ordered Ni$_{2}$Ge$_{1.5}$Si$_{1.5}$ (P$\bar{6}$m2, No. 187) / PBEsol / E$_{form}$: -0.30 eV/atom
VNiGe (vanadium nickel germanide) (Pnma, No. 62) / PBE / E$_{form}$: -0.33 eV/atom
CsCdFeF$_{6}$ (cesium cadmium iron fluoride) (Imma, No. 74) / PBE+U / E$_{form}$: -2.75 eV/atom
FeCoB (iron cobalt boride) (Cm, No. 8) / PBE / E$_{form}$: -0.28 eV/atom
Mg$_{3}$SeTe$_{2}$ (Imm2, No. 44) / PBEsol / E$_{form}$: -0.94 eV/atom
CuSr$_{2}$CBr (P4/mmm, No. 123) / PET-OMAD-S (machine-learned potential) / E$_{form}$: -0.52 eV/atom
Al4N3P (P3m1) / PBEsol / E$_{form}$: -1.04 eV/atom
Al2CO (R3m) / WC (remark: doubtful: it includes the strain energy of another functional's geometry) / E$_{form}$: -1.11 eV/atom
Li$_{2}$Ni$_{3}$O$_{3}$F$_{2}$ (I4/mmm, No. 139) / PBE+U / E$_{form}$: -1.99 eV/atom
Zn$_{4}$As$_{2}$Se (P$\bar{6}$m2, No. 187) / PBEsol / E$_{form}$: -0.12 eV/atom
HfTa$_{2}$Nb$_{2}$C$_{5}$ (hafnium tantalum niobium carbide) (P1, No. 1), P1 site ordering / r2SCAN+SOC (remark: doubtful: it includes the strain energy of another functional's geometry) / E$_{form}$: -0.81 eV/atom
SnGe2S3 (Immm) / PET-OMat-S (machine-learned potential) / E$_{form}$: -0.26 eV/atom
RuNiGe$_{2}$ (ruthenium nickel germanide) (Pmn2$_{1}$, No. 31) / r2SCAN+rVV10 (remark: doubtful: it includes the strain energy of another functional's geometry) / E$_{form}$: -0.30 eV/atom
Ba$_{2}$FeNbO$_{6}$ (barium iron niobium oxide) (P4/mmm, No. 123) / r2SCAN (remark: not the ground state) / E$_{form}$: -2.82 eV/atom
Co3Pd2BiAs (Fd-3m) / PBE / E$_{form}$: 0.11 eV/atom
IrCu intermetallic (P$\bar{1}$, No. 2) / PET-OMAD-S (machine-learned potential) / E$_{form}$: 0.45 eV/atom
MgZn$_{2}$O$_{3}$ (magnesium zinc oxide) (C2, No. 5), ordering with C2 symmetry, 56% of pairs unlike / PBE / E$_{form}$: -1.84 eV/atom
HfNiGe$_{2}$Si$_{2}$ (C2, No. 5) / LDA (remark: doubtful: it includes the strain energy of another functional's geometry) / E$_{form}$: -0.14 eV/atom
BaPbZr$_{2}$O$_{6}$ (barium lead zirconium oxide) (Cm, No. 8) / PBEsol / E$_{form}$: -2.99 eV/atom
Al2Ga2SiO8 (C2/m) / PBE (remark: doubtful: it includes the strain energy of another functional's geometry) / E$_{form}$: -2.36 eV/atom
Nb$_{2}$AlCN$_{2}$ (I4mm, No. 107) / r2SCAN / E$_{form}$: -1.00 eV/atom
TaSbSe$_{5}$ (I4mm, No. 107) / PBEsol / E$_{form}$: 0.09 eV/atom
CuGa$_{5}$Se$_{8}$ (copper gallium selenide) (F$\bar{4}$3m, No. 216) / TPSS (remark: doubtful: it includes the strain energy of another functional's geometry) / E$_{form}$: -0.46 eV/atom
ordered InP$_{0.75}$As$_{0.25}$ (Amm2, No. 38) / PBEsol (remark: doubtful: it includes the strain energy of another functional's geometry) / E$_{form}$: -0.19 eV/atom